| Formula | Symmetry | System | Functional | Result |
|---|---|---|---|---|
| LaSF | P4/nmm | Br substituting for F, 6.25% Br | HSE06 hybrid DFT | lattice constant a 4.061 Å; lattice constant c 7.092 Å; mean distance from the doped site to its 12 nearest neighbours 3.052 Å; change in volume per atom 2.612 % |
| Zn2Ag2Ba | #139 | Li substitutional on Zn, 1 out of 10 | r2SCAN meta-GGA | lattice constant a 4.808 Å; lattice constant c 10.13 Å; mean distance from the doped site to its 5 nearest neighbours 2.855 Å; change in volume per atom 1.221 % |
| Sn3SiO8 | #71 | In substitutional on Sn (site 1 of 2), 1 out of 9 | r2SCAN meta-GGA | lattice constant a 6.172 Å; lattice constant b 6.538 Å; lattice constant c 6.588 Å; mean distance from the doped site to its 6 nearest neighbours 2.127 Å; change in volume per atom 0.990 % |
| AlPt2Co | #139 | Sn substitutional on Al, 1 out of 8 | DFT (PBEsol) | lattice constant a 3.883 Å; lattice constant c 7.273 Å; mean distance from the doped site to its 12 nearest neighbours 2.739 Å; change in volume per atom 1.555 % |